DFT results

We ran PBEsol on Ca<sub>3</sub>Au<sub>2</sub>AgIn<sub>3</sub> in P-62m and found that its E<sub>f</sub> is -0.60 eV per atom. We ran TM on Sc<sub>4</sub>Ru<sub>8</sub>Ga<sub>2</sub>AlIn in I4/mmm and found that its near-Fermi-level density of states (DOS, window half-width ≈ 0.4 eV) is 1.043 states/eV per atom. When La<sub>4</sub>Al<sub>3</sub>GaO<sub>12</sub> in P-1 is calculated with HSE06 (remark: doubtful: the cell is unstable against strain in DFT), the isotropic shear modulus μ (Hill approximation) is 84.55 GPa, the aggregate Young's modulus Y (VRH) is 221.8 GPa, the Poisson's ratio (Hill) is 0.312, the polycrystalline longitudinal sound velocity is 6.768 km/s, the transverse elastic wave velocity in the polycrystal is 3.541 km/s and the Debye temperature from elastic wave velocities is 529.3 K. We ran HSEsol on a substitutional titanium impurity at the niobium site in Nb<sub>2</sub>Rh<sub>9</sub>Zn in P4/mmm (dopant: Ti, 25%) and found that its near-Fermi-level density of states (DOS, window half-width ≈ 0.4 eV) is 0.509 states/eV per atom. We ran PET-OMat-S (machine-learned potential) on a neutral native strontium interstitial in Sr<sub>2</sub>PdCu<sub>4</sub>Sb<sub>3</sub> in P-4m2 (30-atom cell, μ<sub>i</sub> = μ<sub>i</sub>(pure element)) and found that its E<sub>form</sub> is 2.78 eV. When Ni6Au2SnPb11 in Pm is calculated with PBEsol, the E<sub>f</sub> is 0.04 eV per atom. When a substitutional oxygen impurity at the nitrogen site in Ca<sub>3</sub>GaN in Pm-3m (1 out of 7) is calculated with PBEsol (remark: doubtful: the average over energy may be far from the value at the Fermi level itself, and can even change the other way), the near-Fermi-level density of states (DOS, window half-width ≈ 0.4 eV) is 0.684 states/eV per atom. We ran HSE12 on Pd substituting for Au in Ni2AuSn4 in R-3m (1 in 4) and found that its near-Fermi-level density of states (DOS, window half-width ≈ 0.4 eV) is 0.262 states/eV per atom.